{"compound": "YAG (Y3Al5O12)", "space_group": "Ia-3d", "system": "Ru on Y's site, in the growth that favours it most, with chemical potentials relative to the elements of 0 eV for Ru and -7.39 eV for Y", "method": "r2SCAN with HSE06 band edges", "remark": "not checked against measurements", "defect formation energy at the valence band maximum (q = +2) [eV]": -1.68, "defect formation energy at the valence band maximum (q = +1) [eV]": -0.32, "defect formation energy at the valence band maximum (q = 0) [eV]": 2.21, "defect formation energy at the valence band maximum (q = -1) [eV]": 5.93, "defect formation energy at the valence band maximum (q = -2) [eV]": 11.40, "midgap formation energy [eV]": 2.21}
{"compound": "Ru(10-11) with adsorbed H2", "method": "detailed balance with unit sticking on r2SCAN+rVV10//rev-vdW-DF2", "remark": "the same calculation in rev-vdW-DF2 missed its lab check on binding energies; some starts fell apart, so it may be short-lived", "log10 of the desorption rate constant in s⁻¹ at 200 °C": 7.4, "log10 of the desorption rate constant in s⁻¹ at 300 °C": 8.6, "log10 of the desorption rate constant in s⁻¹ at 400 °C": 9.4}
{"compound": "gaseous CoH(CO)4", "system": "name: tetracarbonylhydridocobalt", "method": "B2GP-PLYP-D3(BJ)//ωB97X-D3(BJ)", "remark": "not checked against measurements; spin-contaminated", "anion VDE (rearranged anion structure) [eV]": 2.29}
{"compound": "SiI4 on the fully Si–H terminated Si(111) surface", "system": "intact molecule, surface coverage 0.87 nm^-2", "method": "RPBE-D3//r2SCAN+rVV10", "remark": "not checked against measurements", "adsorption energy, negative when adsorption is favourable [eV]": -0.47}
{"compound": "zinc blende AlN with Y on 33.3% of the cation sites", "system": "stress-free, one quasi-random Al32Y16N48 cell", "method": "LDA", "remark": "not checked against measurements", "unit-cell edge length a [Å]": 4.613}
{"compound": "gas-phase reaction HfCp2Me2 + NH3 → HfCp2Me(NH2) + CH4", "method": "CCSD(T)//PBE0-D3(BJ)", "remark": "not checked against measurements", "ΔH_rxn at 298 K [kJ/mol]": -111.5}
{"compound": "amorphous In-Ga-Zn oxide (In:Ga:Zn = 3:1:2)", "system": "H atom (neighbours In at 1.85 Å (which has 4 O), Zn at 1.95 Å (4 O); nearest O at 2.60 and 2.79 Å) at an O vacancy holding one H (charge +1; as H on metal; the missing O was bonded to 1 In and 3 Zn; nearest metals Zn at 2.0 Å, In at 2.1 Å, Zn at 2.4 Å, Zn at 2.5 Å and Zn at 3.4 Å)", "method": "LAK on r2SCAN geometries", "remark": "such values missed their lab check, which had only other elements; a learned potential made the glass", "²H QCC (C_Q) [MHz]": 0.038, "electric-field-gradient (EFG) asymmetry η": 0.42}
{"compound": "isolated slab with 12 metal-atom layers built from bulk ferroelectric Pca21 HfO2 in the (101) orientation", "system": "c-axis polarization, 36 Å² cell, 3 H2O added to each surface, 1 H⁺ relocated from the positively poled to the negatively poled surface", "method": "r2SCAN+rVV10", "remark": "not checked against measurements", "ECN of cation layer 1 from the P+ surface": 6.2, "ECN of cation layer 2 from the P+ surface": 7.2, "ECN of cation layer 3 from the P+ surface": 6.8, "ECN of cation layer 4 from the P+ surface": 6.8, "ECN of cation layer 5 from the P+ surface": 6.8, "ECN of cation layer 6 from the P+ surface": 6.8}
{"compound": "RuO4 on fluorinated α-Al2O3(0001), bridging F density 15.3 × 10¹⁴ cm⁻²", "system": "intact molecule, surface coverage 0.73 nm^-2", "method": "r2SCAN+rVV10", "shortest nonbonded Ru···F distance between adsorbate Ru and surface F [Å]": 3.56, "maximum adsorption-induced Ru–O bond length change [Å]": 0.001}
{"compound": "amorphous InGaZnO4 quenched at 3 K/ps", "system": "In atom (neighbours O at 2.06, 2.07, 2.09, 2.19 and 2.23 Å; nearest metal Zn at 3.00 Å), pristine, quenched model 2", "method": "HSE06 ΔSCF on r2SCAN geometries", "remark": "not checked against measurements; a learned potential made the glass", "In 3d XPS binding energy shift vs. the mean over In atoms in the defect-free film [eV]": -0.08}
{"compound": "ZnTe", "space_group": "F-43m", "system": "Shockley partial of 30° character, Burgers vector 1/6⟨112⟩, line along ⟨110⟩, glide plane (111), core structure: glide set, unreconstructed, dipole array with cores 20 Å apart", "method": "dielectric-dependent r2SCAN hybrid on r2SCAN geometries", "remark": "not checked against measurements", "average line energy of the Te- and Zn-terminated dislocation cores, sum of core, elastic strain and fault terms [eV/Å]": 0.292}
{"compound": "β-Si3N4", "space_group": "P63/m", "system": "Zn dopant on a Si site (ZnSi), charge -1, spin 1/2, about Cs symmetry, nucleus: N with 3 Si at 1.72 to 1.74 Å, 2.77 Å from the atom with the most spin, mean of 2 alike", "method": "HSE06", "¹⁴N Fermi contact hyperfine constant [MHz]": 0.99, "nitrogen-14 anisotropic hyperfine parameter (A∥ − a)/2 [MHz]": 1.24, "CQ(¹⁴N) [MHz]": -2.32, "EFG asymmetry (Vxx − Vyy)/Vzz": 0.11, "Voronoi spin population of the atom [electrons]": 0.018, "local s-channel spin population (PAW-sphere projection) [electrons]": 0.001}
{"compound": "MoOF4(ads) on B-precovered Mo(110) with an B areal density of 23.2 × 10^14 cm⁻²", "system": "lateral cell area: 1.12 nm²", "method": "rev-vdW-DF2", "remark": "this method missed its lab check on clean surfaces; it may split as it lands; it binds differently on the clean surface", "change in adsorbate binding energy from the clean surface (positive = weakened, negative = strengthened) [eV]": 3.17}
{"compound": "HiPr-amd adsorbed on Ni-terminated δ-Ni2Si(100) (axes b < a < c)", "system": "HiPr-amd: N,N'-diisopropylacetamidine", "method": "rev-vdW-DF2", "shortest adsorbate-to-substrate N–Ni bond distance [Å]": 2.00, "longest C-C bond length in the adsorbate [Å]": 1.53, "longest intra-adsorbate C-N bond length [Å]": 1.52}
{"compound": "amorphous SiO2 film surface with an areal OH density of 4.1/nm²", "system": "reaction APTES → SiC9H23NO3(H)* (in which the surface's O-H bond parts, with what it took from the surface in brackets; APTES = (3-aminopropyl)triethoxysilane), slab cell with a surface area of 1.45 nm²", "method": "r2SCAN+rVV10", "remark": "not checked against measurements; one patch of a glass that a learned potential made; the slab has a lower form", "adsorbed-product state energy with respect to the isolated reactants [eV]": -1.96}
{"compound": "bare Co(0001)", "system": "reaction [C6H5N]H* + Hf(NMe2)4 → [C6H5N]Hf(NMe2)3* + HNMe2 (Hf(NMe2)4 = tetrakis(dimethylamido)hafnium) at a full inhibitor layer of aniline (bound by aniline → C6H6N* + ½ H2; 2.0 per nm²), 1.47 nm² cell, gas at 10 Pa", "method": "transition-state theory on r2SCAN+rVV10", "remark": "not checked against measurements; an unconfirmed saddle; with estimated vibrations", "lg(A/s⁻¹) for the forward reaction of the adsorbed reactant, T = 250 °C": 9.9, "log10 of the forward rate constant from the adsorbed state (s⁻¹) at 250 °C": 1.5}
{"compound": "bare (100) face of MgO", "system": "Cl atom (bonded to Si, and to Mg of the surface; one of 4 alike) of intact adsorbed SiCl4, surface coverage 0.71 nm⁻²", "method": "HSE06 ΔSCF on r2SCAN+rVV10 geometries", "remark": "not checked against measurements; a bond of the surface opens", "EB(Cl 2p3/2) − EB(Cl 2p3/2, Cl bonded to Si in SiCl4 gas) [eV]": -2.89}
{"compound": "amorphous In-Ga-Zn oxide (In:Ga:Zn = 4:1:1)", "system": "Ga atom (bonded to 4 O; 3.94 Å from the defect) at an O vacancy holding one H (charge +1; as H on metal; the missing O was bonded to 1 In and 2 Ga; nearest metals Ga at 1.8 Å, In at 2.3 Å, Ga at 2.7 Å, In at 3.6 Å and In at 3.6 Å)", "method": "LAK on r2SCAN geometries", "remark": "such values missed their lab check; a learned potential made the glass", "⁷¹Ga quadrupolar coupling constant C_Q [MHz]": 22.1}
{"compound": "amorphous Al2SiO5", "system": "reaction Al-O + HF → Al-F + H-O of one molecule with one Al-O bond, at one 1.72 Å bond picked for a low transition state, with the attacked Al bonded to 4 O, and the leaving O to 1 Si and 1 Al at an angle of 121° to the bond", "method": "rev-vdW-DF2 on r2SCAN+rVV10 geometries", "remark": "barely checked against measurements; a learned potential made the glass; probably about 0.2 eV too low, to judge by coupled cluster on molecules; the search is unsure in glasses with a metal; the attacked bond doesn't fully break", "ETS (vs. free gas + empty glass) [eV]": -0.42}
{"compound": "Hf-doped rutile TiO2 (1 Hf replacing Ti in 8 formula units)", "system": "coherent (110) epilayer on SnO2 substrate, SG Cm", "method": "r2SCAN+rVV10", "remark": "not checked against measurements; functionals give different space groups; for one orientation of the dopants", "O weight at the valence band maximum (VBM)": 1, "Ti weight at the conduction band minimum (CBM)": 0.92, "O weight at the conduction band minimum (CBM)": 0.06}
{"compound": "amorphous indium gallium zinc oxide with an atomic ratio of In:Ga:Zn = 1:4:1", "system": "O atom (neighbours Ga at 1.85 Å (which has 4 O), Zn at 1.89 Å (4 O), In at 2.05 Å (5 O); 3.82 Å from the defect) at an O vacancy (charge +2; the missing O was bonded to 1 In and 2 Ga; nearest metals Ga at 1.7 Å, Ga at 2.1 Å, In at 2.8 Å, Zn at 3.0 Å and Ga at 3.4 Å)", "method": "LAK on r2SCAN geometries", "remark": "such values missed their lab check; a learned potential made the glass", "oxygen-17 quadrupolar coupling C_Q [MHz]": 4.82, "electric-field-gradient (EFG) asymmetry η": 0.28}
{"compound": "WP2", "space_group": "Cmc21", "method": "rev-vdW-DF2", "top of the phonon spectrum, neglecting LO/TO splitting [cm⁻¹]": 526, "zero-point energy [eV/atom]": 0.053, "molar vibrational entropy at 298 K (per mole of formula units) [J/(mol K)]": 65.6}
{"compound": "the transition state of the gas-phase silylation CuCl + SiHCl3 → Cu(SiCl3) + HCl", "system": "singlet path", "method": "ωB97X-D3(BJ)", "length of the forming H–Cl bond [Å]": 1.30, "forming-bond H-Cl Mayer BO": 0.90}
{"compound": "amorphous indium gallium zinc oxide with an atomic ratio of In:Ga:Zn = 1:1:4", "system": "In atom (bonded to 6 O; 3.96 Å from the defect) at an O vacancy (charge +2; the missing O was bonded to 1 In, 1 Ga and 1 Zn; nearest metals In at 2.2 Å, Zn at 2.3 Å, Ga at 2.8 Å, Zn at 3.1 Å and Zn at 3.4 Å)", "method": "r2SCAN", "remark": "such values missed their lab check, which had only other elements; a learned potential made the glass", "indium-115 quadrupolar coupling C_Q [MHz]": 151, "electric-field-gradient (EFG) asymmetry η": 0.62}
{"compound": "diamond-cubic Ge", "space_group": "Fd-3m", "system": "substitutional Pt impurity (PtGe), M_tot = 1 μ_B at q = +1, M_tot = 0 μ_B at q = 0", "method": "DD-r2SCAN", "remark": "the spin is unsure; such barriers missed their lab check, and real ones can be far lower", "classical hole trapping barrier from configuration-coordinate potential energy curves, defect charge 0 before capture [eV]": 0.00, "ΔEb for h⁺ capture (Marcus), initial charge state 0 [eV]": 0.00}
{"compound": "4H-SiC", "space_group": "P63mc", "system": "Be dopant on a Si site (BeSi), Si(h) site, total magnetization 2 μ_B (q = 0) and 1 μ_B (q = -1)", "method": "DD-r2SCAN", "remark": "the spin is unsure", "configuration-coordinate difference ΔQ between the q = 0 and q = -1 equilibrium geometries [amu^½ Å]": 1.02, "largest atomic displacement between the 0 and -1 charge states [Å]": 0.23}
{"compound": "amorphous SiO2 on amorphous InGaZnO4", "system": "Zn atom (bonded to 4 O at 1.92 to 2.07 Å; 2.4 Å from the defect's centre; 6.1 Å into the amorphous InGaZnO4 from the interface) at an O vacancy with added H (charge +3; 6.3 Å into the amorphous InGaZnO4 from the interface) in a stack", "method": "HSE06 ΔSCF", "remark": "atoms' shifts narrowly missed their lab check; one small model of the interface; includes a wider rearrangement of the stack; atoms move off their sites; the passivant doesn't stay bonded at the defect", "Zn 2p core-level shift relative to the same atom in the defect-free structure [eV]": 1.12}
{"compound": "gas-phase reaction MoCl5(thf) → MoCl5 + THF", "system": "thf: tetrahydrofuran", "method": "ωB97M-V//PBE0-D3(BJ)", "remark": "this method missed its lab check", "bond-breaking enthalpy at 298 K [kJ/mol]": 82.2, "reaction free energy at 298 K and 1 bar [kJ/mol]": 31, "reaction free energy at 500 K and 1 bar [kJ/mol]": -4, "reaction free energy at 700 K and 1 bar [kJ/mol]": -39}
{"compound": "missing O atom with N added, near the boundary of amorphous HfO2 on amorphous InGa3Zn2O8", "system": "z = 2.0 Å into amorphous HfO2, with z = 0 at interface 1", "method": "HISS", "remark": "one site in one model; not checked against measurements", "binding energy Eb referenced to an isolated N atom, positive for a bound state, with the defect charge unchanged at 0 [eV]": 5.29}
{"compound": "tetragonal (P42/nmc) Hf0.5Zr0.5O2 doped with 12.5 at.% Ce (cation basis)", "system": "σ = 0, single SQS configuration, Hf14Zr14Ce4O64", "method": "r2SCAN+rVV10", "mean Bader net atomic charge on cerium [e]": 2.41, "mean Bader net atomic charge on hafnium [e]": 2.74, "mean Bader net atomic charge on zirconium [e]": 2.70, "mean Bader net atomic charge on oxygen [e]": -1.34}
{"compound": "the gas-phase dissociation BF3(OMe2) → BF3 + Me2O", "method": "PBE0-D3(BJ)//ωB97X-D3(BJ)", "remark": "not checked against measurements", "bond dissociation energy (BDE) at 0 K [eV]": 0.54}
{"compound": "a-InGaO (In:Ga = 1:1)", "system": "In atom (neighbours O at 1.99, 2.05, 2.07 and 2.13 Å; nearest metal In at 3.17 Å; 3.59 Å from the defect) at an O vacancy holding one H (charge 0; as H on metal; the missing O was bonded to 3 In; nearest metals In at 1.9 Å, In at 2.1 Å, Ga at 3.2 Å, In at 3.3 Å and In at 3.5 Å)", "method": "r2SCAN", "remark": "not checked against measurements; a learned potential made the glass; it may ionize in a larger cell; this method's Ga and In couplings were 30 to 70% too small in two measured radicals; the isotropic part lacks core polarization; this form is never the stable one in HSE06", "isotropic part of the ¹¹⁵In hyperfine tensor [MHz]": 82.7, "smallest-magnitude principal value of the ¹¹⁵In hyperfine tensor [MHz]": 80.4, "¹¹⁵In hyperfine coupling tensor principal component (intermediate in magnitude) [MHz]": 80.9, "principal value of A(¹¹⁵In) with the largest magnitude [MHz]": 86.7}